First-principles data

r2SCAN with a full core hole predicts that an O atom (of a hydroxyl; neighbours In at 2.18 Å (which has 6 O), In at 2.23 Å (5 O), In at 2.32 Å (5 O); H at 0.998 Å; 1.0 Å from the defect) at interstitial H (charge +1; as a hydroxyl; nearest metals In at 2.6 Å, Ga at 2.7 Å, In at 2.7 Å, In at 2.9 Å and In at 3.0 Å) in amorphous oxide with a metal composition of In:Ga:Zn = 3:1:1 (remark: such values missed their lab check; a learned potential made the glass) has a change in oxygen K-edge X-ray absorption onset energy from that of the same atom without the defect of 2.00 eV and an O K-edge XAS centroid shift vs. the same atom in the defect-free structure of 0.90 eV. r2SCAN+rVV10//rev-vdW-DF2 gives SiHCl3* → SiHCl2* + Cl* on Si-terminated NbSi2(10-12) with 13.7 Si/nm² preadsorbed (1.53 nm² surface supercell) (remark: the same calculation in rev-vdW-DF2 missed its lab check on clean surfaces' barriers; the layer has a lower arrangement that the search missed) a transition-state energy relative to the adsorbed reactant of 0.83 eV and an apparent activation barrier, referenced to the gas-phase reactant of 0.35 eV. rev-vdW-DF2 gives an ordered monolayer of the thiol C4H10S (R-SH → RS* + ½ H2, R = butyl) on bare (110)-oriented RuAl surface (molecular coverage 3.19 nm⁻², 2 per periodic cell) (remark: not checked against measurements; r2SCAN+rVV10's magnetism here may be an artefact) a monolayer formation energy per molecule from the uncoated substrate and the vapor (negative values favorable) of -2.44 eV, an areal reaction energy ΔE/A (uncoated surface and gas as reference, ΔE < 0 favorable) of -7.8 eV/nm² and a work function of the bare surface of 4.94 eV. CCSD(T)//ωB97X-D3(BJ) predicts that the gas-phase ion-pair formation e⁻ + GaF3(NCMe) → GaF2(NCMe)⁺ + F⁻ + e⁻ (NCMe: acetonitrile) (remark: not checked against measurements) has a thermodynamic threshold energy at 0 K of 9.14 eV. HSE06 ΔSCF on r2SCAN+rVV10 geometries predicts that a Cl atom (in Cl2Si; bonded to Si) of the adsorbed product of the step SiCl3* → SiCl2* + Cl* (earlier: Si2Cl6 dissociates at its bond to SiCl3; SiCl3 = trichlorosilyl) on clean β-Si3N4(0001) surface (adsorption density 0.67 nm⁻²) (remark: not checked against measurements; the surface is metastable, as it has a lower form; the product may have lower forms) has a Cl 2p3/2 binding energy shift relative to Cl bonded to Si in gas-phase Si2Cl6 of -1.14 eV. RPBE on r2SCAN geometries gives dissolved Ir in Nb2N in P-31m (rich limits set by the pure elements or spontaneous vacancies, ignoring other compounds) (remark: the same calculation in r2SCAN missed its lab check) an equilibrium activation energy for diffusion by the Nb vacancy mechanism, relative to its most stable site (Nb-rich limit) of 4.92 eV and an equilibrium E_a for Nb-vacancy-assisted diffusion from the ground-state site, N-rich of 3.71 eV. PBE0-D3(BJ) on r2SCAN+rVV10 geometries predicts that one N2 molecule in amorphous LaAlO3 (remark: not checked against measurements; a learned potential made the glass; in some cells counted from a lower form of the glass) has a solution energy at the most stable site (relative to the free gas, negative if bound, median of 5 cells) of 0.63 eV. PBEsol on HSE06 geometries predicts that As on Ge's site next to a vacancy of Ge in diamond-cubic Ge in Fd-3m (at the measured lattice, charge -2, spin 1/2, about Cs symmetry, nucleus: Ge with 4 Ge at 2.45 to 2.46 Å, 4.31 Å from the atom with the most spin, mean of 2 alike) (remark: probably depends on the cell's size; sensitive to the k-mesh; the isotropic part lacks core polarization) has an isotropic component of the germanium-73 hyperfine tensor of -3.78 MHz and an anisotropic ⁷³Ge hyperfine coupling constant b (A∥ = a + 2b) of -0.92 MHz. GGA-PBEsol predicts that the band of the bend of OH bonded to Al (mixed with the Al-O stretch of OH bonded to Al; 3 modes per cell) at the reacting site before the step O-H* + Hf(NMe2)4 → O-Hf(NMe2)3* + HNMe2 on AlN(10-10), with one OH on each top Al and one H on each top N (0.9 nm² cell) (remark: not checked against measurements; rough, from few k-points) has an in-plane IR intensity per cell (x + y) of 330 km/mol. GGA-PBEsol gives a CuInP2S6-type monolayer of CuBiP2S6 in its polar form (the polar form is taken with its dipole pointing up, doped by two symmetric gates, carriers at 300 K, atoms held fixed, steps are vacuum above minus below, each extrapolated to the plane midway between the outermost atoms) (remark: not checked against measurements) an electrostatic potential difference across the stack at a hole concentration of 10×10¹³ cm⁻² of 305.9 mV, an electrostatic potential difference across the stack at a hole concentration of 3×10¹³ cm⁻² of 289.1 mV, an electrostatic potential difference across the stack at a hole concentration of 1×10¹³ cm⁻² of 278.2 mV, an electrostatic potential step Δφ in the undoped limit of 273.2 mV, an out-of-plane potential step at electron sheet concentration n_s = 1×10¹³ cm⁻² of 276.7 mV and an out-of-plane potential step at electron sheet concentration n_s = 3×10¹³ cm⁻² of 282.6 mV. HSE gives C on N's site with added H near the interface of Si3N4 on the polar faces of GaN (interface 1 (Si3N4 on Ga-polar GaN(0001)), 1.4 Å into the GaN) (remark: one site in one model; its depth differs with its charge; not checked against measurements) an E_pass (vs. H2 molecules, E_F at GaN midgap, exothermic if negative) of -1.53 eV. harmonic transition-state theory on optB88-vdW//rev-vdW-DF2 predicts that the reaction Ti(CH2)Cl3* → TiCl3* + CH2* on Si/Ti-terminated Ti5Si3(0001) (remark: the same calculation in rev-vdW-DF2 missed its lab check on barriers; the program warned about an electronic state) has a decadic logarithm of the forward rate coefficient in s⁻¹ at 200 °C of 12.0, a decadic logarithm of the forward rate coefficient in s⁻¹ at 300 °C of 12.3, a decadic logarithm of the forward rate coefficient in s⁻¹ at 400 °C of 12.5 and a log10(k_rev/s⁻¹) at 300 °C, per site at unit coverages of 0.4.